DFT results

Q: What does MACE-MPA-0 (machine-learned potential) give for Cs2Mg2Si2O7 (P-31m)?
A: The Voigt–Reuss–Hill shear modulus is 54.29 GPa, the Hill-averaged Young's modulus is 138.0 GPa, the single-crystal elastic constant C11 is 176.8 GPa, the single-crystal elastic constant C12 is 66.22 GPa, the single-crystal elastic constant C13 is 41.07 GPa and the single-crystal elastic constant C33 is 257.4 GPa.

Task: estimate the PET-OMat-S (machine-learned potential) result for YLuAl6 (P-6m2).
Answer: Voigt–Reuss–Hill shear modulus 35.22 GPa, Hill-averaged Young's modulus 90.52 GPa, single-crystal elastic constant C11 94.82 GPa, single-crystal elastic constant C12 53.74 GPa, single-crystal elastic constant C13 51.32 GPa and single-crystal elastic constant C33 135.8 GPa

Q: What does PET-OMat-S (machine-learned potential) give for Ga<sub>2</sub>Zn<sub>2</sub>Mg<sub>2</sub>Sr (R-3m)?
A: The Voigt–Reuss–Hill shear modulus is 31.82 GPa, the Hill-averaged Young's modulus is 76.82 GPa, the single-crystal elastic constant C11 is 104.0 GPa, the single-crystal elastic constant C12 is 27.11 GPa, the single-crystal elastic constant C13 is 18.61 GPa and the single-crystal elastic constant C33 is 67.49 GPa.

Q: What does HSE06 hybrid DFT give for RbVOBr4 (C2)?
A: The Voigt–Reuss–Hill shear modulus is 2.49 GPa, the Hill-averaged Young's modulus is 6.21 GPa, the Poisson's ratio ν<sub>H</sub> in the Hill approximation is 0.247, the isotropic aggregate V<sub>P</sub> is 1.488 km/s, the transverse acoustic velocity v<sub>T</sub> in polycrystalline form is 0.862 km/s and the Debye characteristic temperature from elastic data is 88.42 K.

Task: estimate the DFT (PBEsol) result for CoIn2 (I4/mcm).
Answer: Voigt–Reuss–Hill shear modulus 46.27 GPa, Hill-averaged Young's modulus 107.8 GPa, single-crystal elastic constant C11 135.6 GPa, single-crystal elastic constant C12 64.10 GPa, single-crystal elastic constant C13 11.92 GPa and single-crystal elastic constant C33 76.83 GPa

Task: estimate the MACE-MPA-0 (machine-learned potential) result for TlHIBr (Ima2).
Answer: Voigt–Reuss–Hill shear modulus 4.62 GPa, Hill-averaged Young's modulus 12.01 GPa, highest Gamma-point phonon wavenumber of the calculated cell 1386 cm-1, E<sub>mix</sub> (ref. TlHBr<sub>2</sub> and TlHI<sub>2</sub>, both I4/mcm) -13.99 meV atom⁻¹, Poisson's ratio ν<sub>H</sub> in the Hill approximation 0.299 and isotropic aggregate V<sub>P</sub> 1.785 km/s

Q: What does DFT (PBEsol) give for Ca3MgPBiI2 (Pm)?
A: The Voigt–Reuss–Hill shear modulus is 17.52 GPa, the Hill-averaged Young's modulus is 43.76 GPa, the Poisson's ratio ν<sub>H</sub> in the Hill approximation is 0.249, the isotropic aggregate V<sub>P</sub> is 3.494 km/s and the transverse acoustic velocity v<sub>T</sub> in polycrystalline form is 2.021 km/s.

Q: What does r2SCAN meta-GGA give for Zr4Si4Se3S (I4mm)?
A: The Voigt–Reuss–Hill shear modulus is 66.27 GPa, the Hill-averaged Young's modulus is 157.1 GPa, the highest Gamma-point phonon wavenumber of the calculated cell is 389.6 cm-1, the E<sub>mix</sub> (ref. ZrSiS and ZrSiSe, both P4/nmm) is 7.684 meV atom⁻¹, the Poisson's ratio ν<sub>H</sub> in the Hill approximation is 0.185 and the isotropic aggregate V<sub>P</sub> is 5.558 km/s.

Task: estimate the MACE-MPA-0 (machine-learned potential) result for AuNi3 (Pm-3m).
Answer: Voigt–Reuss–Hill shear modulus 75.77 GPa, Hill-averaged Young's modulus 198.4 GPa, single-crystal elastic constant C11 234.2 GPa, single-crystal elastic constant C12 142.8 GPa, single-crystal elastic constant C44 106.3 GPa and Poisson's ratio ν<sub>H</sub> in the Hill approximation 0.309

Q: What does MACE-MPA-0 (machine-learned potential) give for ordered Cd<sub>0.5</sub>Zn<sub>0.5</sub>In<sub>2</sub>O<sub>4</sub> (R3m)?
A: The Voigt–Reuss–Hill shear modulus is 43.10 GPa, the Hill-averaged Young's modulus is 116.5 GPa, the single-crystal elastic constant C11 is 211.4 GPa, the single-crystal elastic constant C12 is 105.0 GPa, the single-crystal elastic constant C13 is 88.95 GPa and the single-crystal elastic constant C33 is 194.1 GPa.

Task: estimate the PET-MAD-S 1.6 (machine-learned potential) result for ordered CaGa<sub>2</sub>Se<sub>2.5</sub>S<sub>1.5</sub> (P1).
Answer: Voigt–Reuss–Hill shear modulus 21.17 GPa, Hill-averaged Young's modulus 53.64 GPa, highest Gamma-point phonon wavenumber of the calculated cell 367.0 cm-1, E<sub>mix</sub> (ref. CaGa<sub>2</sub>S<sub>4</sub> and CaGa<sub>2</sub>Se<sub>4</sub>, both Cccm) 7.131 meV atom⁻¹, Poisson's ratio ν<sub>H</sub> in the Hill approximation 0.267 and isotropic aggregate V<sub>P</sub> 4.001 km/s

Q: What does PET-OMAD-S (machine-learned potential) give for CuLa<sub>2</sub>CaBa (P4/mmm)?
A: The Voigt–Reuss–Hill shear modulus is 17.46 GPa, the Hill-averaged Young's modulus is 41.87 GPa, the single-crystal elastic constant C11 is 64.64 GPa, the single-crystal elastic constant C12 is 8.07 GPa, the single-crystal elastic constant C13 is 6.12 GPa and the single-crystal elastic constant C33 is 42.95 GPa.